DFT results

When the reaction H(g) + Cl* → HCl(g) (abstraction by a radical) at a surface Si atom on Si(001)-(2×1):Cl at an in-plane strain of +1.5% (2.44 nm² supercell) is calculated with rev-vdW-DF2//r²SCAN+rVV10 (remark: not checked against measurements), the energy of adsorption before reaction, with negative values for bound states is -0.05 eV, the E(separated products) − E(separated reactants) is -0.49 eV, the reaction energy to the adsorbed product state, referenced to the separated reactants, before desorption is -0.63 eV and the energy of desorption of the gaseous product is 0.14 eV.
When the gas-phase reaction Zr(CH3)2Cp2 → Zr(CH2)Cp2 + CH4 is calculated with ωB97M(2)//PBE0-D3(BJ) (remark: not checked against measurements), the Δ_rH(298 K) is 144.6 kJ mol⁻¹.
When a Ga atom (bonded to 4 O; 3.06 Å from the defect) (the lower in coupling of 2 such) at interstitial H (charge +1; as a hydroxyl; nearest metals Ga at 2.4 Å, Ga at 2.4 Å, Zn at 2.4 Å, Ga at 2.7 Å and Zn at 2.8 Å) in amorphous mixed oxide of indium, gallium and zinc in the atomic proportions 1:2:1 is calculated with r2SCAN meta-GGA (remark: such values missed their lab check; a learned potential made the glass), the ⁷¹Ga quadrupole coupling constant (C_Q) is 11.8 MHz and the quadrupolar asymmetry is 0.81.
We ran ωB97M-V//ωB97X-D3(BJ) on the gas-phase dissociative electron attachment e⁻ + BF3(OMe2) → BF2(OMe2)⁻ (as loosely held pieces) + F (remark: not checked against measurements) and found that its 0 K thermochemical threshold energy is 6.46 eV.
When the reaction Zn(C2H5)Cl* → Zn(C2H5)* + Cl* on W(110) is calculated with harmonic transition-state theory on r²SCAN+rVV10//rev-vdW-DF2 (remark: the same calculation in rev-vdW-DF2 missed its lab check on barriers; no saddle, as the path falls straight to the products; a reactant or product has no intact minimum), the log10 of the reverse reaction rate per site in s⁻¹ at unit coverages and 300 °C is 3.9.
We ran r²SCAN+rVV10 on single Li atom on freestanding 1T-SnS2 monolayer with one S vacancy in the top S layer (landing site for approach from below) (remark: this method missed its lab check) and found that its signed height from the midplane of the layer, positive above is -2.91 Å.
When the gas-phase reaction WCl5 + SiF(OH)(OSiH3)2 → W(OSiF(OSiH3)2)Cl4 + HCl (second reactant: a molecular model of a silanol beside a fluoride; surface modeled: silica) is calculated with PBE0-D3(BJ)//ωB97X-D3(BJ) (remark: not checked against measurements; strong spin-orbit coupling is left out), the ΔH‡(298 K) relative to separated reactants on the doublet surface is -14.5 kJ mol⁻¹.
We ran r2SCAN meta-GGA on Si on N's site in wurtzite AlN (P63mc) (net spin 3 μB at charge +2 and 2 μB at charge +1) (remark: the spin is unsure; such barriers missed their lab check, and real ones can be far lower) and found that its classical hole capture barrier at charge +1 from the configuration coordinate diagram is 0.09 eV and its Marcus activation energy for hole capture by the defect in charge state +1 is 0.07 eV.
When the gas-phase reaction Ru(chd)(CO)2 + cyclo[NHSiH2NHSiH2] → RuH(cyclo[NSiH2NHSiH2])(chd)(CO)2 (second reactant: a molecular model of a silazane ring of two Si; surface modeled: silicon nitride; chd: 1,3-cyclohexadiene) is calculated with PW6B95-D3(BJ)//ωB97X-D3(BJ) (remark: not checked against measurements; a structure keeps a stray imaginary mode), the 298 K activation enthalpy for the singlet channel measured from the separated-reactant asymptote is 75.2 kJ mol⁻¹.
We ran ωB97M-V//ωB97X-D3(BJ) on the gas-phase ion-pair formation e⁻ + Ge(vinyl)3 → Ge(vinyl)2⁺ + C2H3⁻ + e⁻ (remark: not checked against measurements) and found that its 0 K thermochemical threshold energy is 9.37 eV.
We ran GGA-PBEsol on polar o-Hf0.5Zr0.5O2 with 3.12% of the cations replaced by Mg and 1.56% of the O sites left vacant as compensation ((001) film, in-plane biaxial strain +1%, a single quasi-random Zr16Hf15MgO63 configuration) (remark: not checked against measurements) and found that its orientationally averaged static dielectric constant, clamped cell is 25.2, its clamped out-of-plane dielectric constant of the film (static) is 26.1, its mean electronic dielectric constant is 5.24, its κ along the long axis a (static, fixed strain) is 21.7, its clamped static relative permittivity along b is 27.8 and its low-frequency dielectric constant along [001], the polar axis, at constant strain is 26.1.
When tetragonal P42/nmc Hf0.5Zr0.5O2 with Sc substituting 6.25% of the cation sites and charge-compensating vacancies on 1.56% of the O sites (epitaxially strained to the (001) plane of the polar phase at 0% biaxial strain, in its own lowest-energy orientation, single Hf15Zr15Sc2O63 SQS) is calculated with r2SCAN meta-GGA (remark: not checked against measurements), the mean electronic dielectric constant is 4.85.